Formula; Symmetry; System; Functional; Remark; Result
chain-C6 adsorbed on Al/Ir-terminated IrAl(110); -; chain-C6: a chain of bare carbon atoms; RPBE//rev-vdW-DF2; the same calculation in rev-vdW-DF2 missed its lab check; formation energy (against CH4(g) and H2(g)) 13.06 eV
orthorhombic NiSi; Pnma, no. 62; unsupported (001) film with a thickness of 0.84 nm, made, 12 atomic layers, both faces Si-terminated and cut 0.59 Å above the next Ni layer, with 5.9 O atoms/nm² adsorbed in an ordered layer on the top face, 300 K, current along [100]; RPBE on rescaled r2SCAN geometries; not checked against measurements; "ballistic conductance per width (Fermi level shifted by -0.2 eV) 4.01 G₀/nm; ballistic conductance per width (Fermi level shifted by -0.1 eV) 4.29 G₀/nm; ballistic conductance per width (Fermi level shifted by +0.1 eV) 4.90 G₀/nm; ballistic conductance per width (Fermi level shifted by +0.2 eV) 5.59 G₀/nm"
hydroxylated monoclinic ZrO2(-111) facet bearing 4.5 bridging OH groups per square nanometer; -; "reaction O-H* + HfCl4 → O-HfCl3* + HCl at a full inhibitor layer of acetylacetone (enol) (bound by Hacac + OH* → C5H7O2* + H2O; 3.0 per nm²), 1.33 nm² cell, gas at 10 Pa"; transition-state theory on r2SCAN+rVV10; "not checked against measurements; from a constrained structure, not a true saddle; with estimated vibrations"; "Arrhenius activation energy of the reaction from the adsorbed state (250 °C) 0.38 eV; log10 of the prefactor of the reaction from the adsorbed state in s⁻¹ (250 °C) 12.3; log10 of the rate constant of the reaction from the adsorbed state in s⁻¹ (250 °C) 8.7; log10 of the reaction probability per collision (250 °C) -5.3"
wz-Ga0.75Sc0.25N with a cation-site B concentration of 2.08%; -; stress-free, one quasi-random Ga35Sc12BN48 cell, single domain; r²SCAN; the same calculation in r2SCAN+rVV10 missed its lab check; "piezoelectric constant d33 8.3 pm/V; piezoelectric constant d31 -3.3 pm/V; piezoelectric constant d15 -2.7 pm/V; piezoelectric constant d33,f of a clamped film (along c) 5.33 pm/V"
amorphous form of InGaZnO4; -; "O atom (neighbours Zn at 1.85 Å (which has 3 O), Zn at 1.97 Å (5 O), In at 2.09 Å (5 O); 2.97 Å from the defect) at an O vacancy (charge +2; the missing O was bonded to 2 In, 1 Ga and 1 Zn; nearest metals Zn at 2.5 Å, In at 2.5 Å, Ga at 2.7 Å, In at 2.8 Å and Zn at 3.1 Å), 1 eV broadening, energy scale calibrated to ZnO's measured peak"; r2SCAN with a full core hole; "such values missed their lab check; a learned potential made the glass"; "onset of the O K-edge absorption (where the cross-section reaches 0.25 Mb) 531.54 eV; centroid of the O K-edge absorption (over 528 to 548 eV) 538.79 eV; peak energy of the O K-edge absorption (1st of 3 peaks) 533.5 eV; peak energy of the O K-edge absorption (2nd of 3 peaks) 536.9 eV; peak energy of the O K-edge absorption (3rd of 3 peaks) 543.0 eV"
dissociation of MoCl3Br2⁻ into MoCl3Br⁻ and Br in the gas phase; -; -; ωB97M-V//ωB97X-D3(BJ); "not checked against measurements; unsure, as CCSD(T) disagrees"; dissociation energy at 0 K 2.50 eV
a-Ga-Zn-O (cation ratio Ga:Zn = 2:1); -; "Ga atom (neighbours O at 1.81, 1.83 and 1.84 Å; nearest metal Ga at 2.88 Å; 1.81 Å from the defect) at an O vacancy (charge +1; the missing O was bonded to 2 Ga and 1 Zn; nearest metals Ga at 1.4 Å, Ga at 1.8 Å, Zn at 2.6 Å, Ga at 3.5 Å and Zn at 3.6 Å)"; LAK on r2SCAN geometries; "not checked against measurements; a learned potential made the glass; the isotropic part lacks core polarization; this form is never the stable one in HSE06"; "isotropic ⁶⁹Ga hyperfine coupling 883 MHz; principal ⁶⁹Ga hyperfine value (smallest in size) 825 MHz; principal ⁶⁹Ga hyperfine value (middle in size) 827 MHz; principal ⁶⁹Ga hyperfine value (largest in size) 997 MHz"
Ru(OH) on Ru(0001); -; -; r2SCAN+rVV10//rev-vdW-DF2; the same calculation in rev-vdW-DF2 missed its lab check; formation energy (against Ru(s), H2O(g) and H2(g)) 0.45 eV
LuPtSn; P-62m; r2SCAN structure; LAK; -; mean Fermi velocity 6.07 ×10⁵ m/s
the gas-phase dissociative electron attachment e⁻ + GeCl2(OMe) → GeCl2⁻ + OCH3; -; -; ωB97M-V//ωB97X-D3(BJ); not checked against measurements; thermochemical threshold energy at 0 K 0.16 eV
amorphous Sc20Al80; -; melt-quenched; PBEsol; a learned potential made the glass; density of states at the Fermi level 0.51 states/(eV atom)
O_i at the Σ9(221)[1-10] STGB in RuAl (CsCl type); -; 1.25 solute atoms per nm²; r2SCAN + Landauer transport; "this method missed its lab check on pure metals' clean boundaries; may not be converged"; "specific resistance added to the clean boundary's 0.147 fΩ m²; specific resistance 0.997 fΩ m²; mean electron reflection probability 57.9 %; Landauer conductance per area 0.5805 ×10¹⁵ S/m²"